| crystal | symmetry | method | 4p orbital population per Se atom (occupied states) | Se 4p-band center vs. VBM (occupied states) [eV] |
|---|---|---|---|---|
| monoclinic KTl2BSe3 | P21/m | r2SCAN+rVV10 | 4.5 | -2.38 |